First-principles data

NaCl-type SnSe, substitutional Co impurity at the Sn site, 6.25% Co
functional: HSE12
remark: doubtful
net spin moment of the cell: 3 μB

Mo3VS6Se2 [P-6m2], Bi substituting for Mo (site 2 of 2), 1 in 9
functional: TASK
remark: doubtful: the moment doesn't fit the electron count, so bands are partly filled on this k-mesh
net spin moment of the cell: 3.398 μB
largest spin moment on one atom: 1.266 μB

trigonal Li$_{2}$PdBr$_{6}$ [P$\bar{3}$1m, #162], neutral missing Li atom, 27-atom cell
functional: r2SCAN+D3(BJ)
net spin moment of the cell: 1 μB
largest spin moment on one atom: 0.118 μB

monoclinic SrWO$_{4}$ [C2/c, #15], substitutional Zr impurity at the Sr site, 1 in 4
functional: TASK
net spin moment of the cell: 0.000 μB
largest spin moment on one atom: 0.767 μB

tetragonal AgGaS$_{2}$, substitutional Te impurity at the Ag site, 25% Te
functional: r2SCAN+SOC
net spin moment of the cell: 0.942 μB
largest spin moment on one atom: 0.372 μB
largest orbital moment on one atom, in size: 0.025 μB

cubic YHfCo$_{4}$ [F$\bar{4}$3m, #216], substitutional Lu impurity at the Y site, 1 in 4
functional: GGA-PBEsol
remark: doubtful: two programs disagree under PBEsol
net spin moment of the cell: 11.24 μB

trigonal InGaAlSb$_{3}$ [P3m1, #156], substitutional Si impurity at the Al site (site 2 of 2), 25% Si
functional: r2SCAN0
remark: doubtful: the moment doesn't fit the electron count, so bands are partly filled on this k-mesh
net spin moment of the cell: 0.777 μB
largest spin moment on one atom: 0.160 μB

triclinic Mg$_{2}$CuAs$_{2}$O$_{8}$ [P$\bar{1}$, #2], neutral F interstitial defect, 26-atom cell
functional: r²SCAN
net spin moment of the cell: 1 μB
largest spin moment on one atom: 0.696 μB

wolframite-type GaTaO$_{4}$, substitutional Pt impurity at the Ga site, 1 in 4
functional: LMBJ
net spin moment of the cell: 1 μB
largest spin moment on one atom: 0.637 μB

ZnAl4O7 [C2/c], neutral Zn-on-Al antisite (site 2 of 2), 48-atom cell
functional: r2SCAN+rVV10
net spin moment of the cell: 1 μB
largest spin moment on one atom: 0.607 μB

monoclinic CsKAgSb [P2$_{1}$/m, #11], neutral missing Sb atom, 32-atom cell
functional: BEEF-vdW
remark: doubtful
net spin moment of the cell: 0.499 μB
largest spin moment on one atom: 0.013 μB

monoclinic LiNb$_{3}$O$_{8}$ [Cm, #8], substitutional Pb impurity at the Li site, 1 in 4
functional: GGA-PBEsol
remark: doubtful: the moment doesn't fit the electron count, so bands are partly filled on this k-mesh
net spin moment of the cell: 0.603 μB
largest spin moment on one atom: 0.081 μB

monoclinic BaNpP$_{2}$O$_{8}$ [C2/c, #15], neutral missing O atom (site 4 of 4), 48-atom cell
functional: r²SCAN
net spin moment of the cell: 12 μB
largest spin moment on one atom: 3.066 μB

CuI, neutral I-on-Cu antisite in a sheet, 36-atom cell
functional: optPBE-vdW
remark: doubtful: the moment doesn't fit the electron count, so bands are partly filled on this k-mesh
net spin moment of the cell: 0.980 μB
largest spin moment on one atom: 0.374 μB

tetragonal YNbO4 [I41/a], Re substituting for Nb, 1 in 8
functional: r2SCAN+rVV10
net spin moment of the cell: 2 μB
largest spin moment on one atom: 0.960 μB

ZnO2 [Pa-3], B substituting for Zn, 1 in 8
functional: LDA
net spin moment of the cell: 0.999 μB
largest spin moment on one atom: 0.334 μB

monoclinic Al$_{6}$P$_{3}$As$_{2}$Sb [Cm, #8], neutral missing Al atom (site 1 of 6), 36-atom cell
functional: MS-PBEl
net spin moment of the cell: 1 μB
largest spin moment on one atom: 0.090 μB

palmierite-type Ba$_{3}$P$_{2}$O$_{8}$, substitutional Sc impurity at the Ba site (6-fold site), 8.33% Sc
functional: PBE0-1/3
net spin moment of the cell: 1 μB

trigonal ordered Sc$_{0.125}$In$_{0.125}$Al$_{0.75}$N [P3m1, #156], neutral missing N atom (site 6 of 8), 64-atom cell
functional: HLE16
remark: doubtful: the moment doesn't fit the electron count, so bands are partly filled on this k-mesh
net spin moment of the cell: 0.876 μB
largest spin moment on one atom: 0.054 μB

CsBiO2 [C2/c], neutral Cu interstitial, 32-atom cell
functional: SOGGA11
net spin moment of the cell: 1 μB
largest spin moment on one atom: 0.217 μB

monoclinic Ga$_{3}$AlBAs$_{5}$ [Cm, #8], substitutional Fe impurity at the Ga site (site 2 of 3), 1 in 15
functional: r2SCAN+rVV10
net spin moment of the cell: 5 μB
largest spin moment on one atom: 3.547 μB

monoclinic RaCuB$_{2}$O$_{5}$ [C2, #5], neutral native Cu interstitial, 27-atom cell
functional: r2SCAN+rVV10
remark: doubtful
net spin moment of the cell: 2 μB

cubic In$_{2}$O$_{3}$, substitutional Fe impurity at the In site (site 1 of 2), 1 in 16
functional: PBEsol+SOC
net spin moment of the cell: 1.099 μB
largest spin moment on one atom: 1.118 μB
largest orbital moment on one atom, in size: 0.783 μB

CuMoO$_{4}$-III, substitutional Cl impurity at the O site (next to 1 Cu and 2 Mo), 6.25% Cl
functional: HSE06
remark: not the ground state
net spin moment of the cell: 3 μB

hexagonal Ni$_{2}$Mo$_{3}$O$_{8}$ [P6$_{3}$mc, #186], substitutional In impurity at the Ni site (6-fold site), 1 in 4
functional: r2SCAN+rVV10
net spin moment of the cell: 5 μB
largest spin moment on one atom: 1.653 μB

TiSn3S8 [P-3m1], N substituting for S (site 3 of 4), 1 in 24
functional: rev-vdW-DF2
net spin moment of the cell: 1 μB
largest spin moment on one atom: 0.457 μB

monoclinic Sr$_{2}$ScTaO$_{6}$ [C2/m, #12], substitutional Re impurity at the Ta site, 1 in 4
functional: r2SCAN+rVV10
net spin moment of the cell: 2 μB
largest spin moment on one atom: 1.033 μB

Cu3VSe2Te2 [Cmm2], neutral Cu-on-Te antisite, 32-atom cell
functional: r2SCAN50
net spin moment of the cell: 1 μB
largest spin moment on one atom: 1.726 μB

MnRb3H5 [No. 140], Co_Mn defect, 1 out of 4
functional: r²SCAN
remark: not the ground state
net spin moment of the cell: 18 μB
largest spin moment on one atom: 3.681 μB

monoclinic In$_{2}$Ge$_{2}$O$_{7}$, substitutional Cu impurity at the Ge site, 1 in 6
functional: MS-B86bl
net spin moment of the cell: 1 μB
largest spin moment on one atom: 0.344 μB

Cu2ZnSnS4 [I-4], Pt substituting for Zn, 1 in 4
functional: r2SCAN+rVV10
remark: doubtful: the moment doesn't fit the electron count, so bands are partly filled on this k-mesh
net spin moment of the cell: 0.594 μB
largest spin moment on one atom: 0.181 μB

orthorhombic AsS [P2$_{1}$2$_{1}$2$_{1}$, #19], substitutional P impurity at the S site (site 1 of 2), 1 in 16
functional: r2SCAN+D3(BJ)
net spin moment of the cell: 1 μB
largest spin moment on one atom: 0.425 μB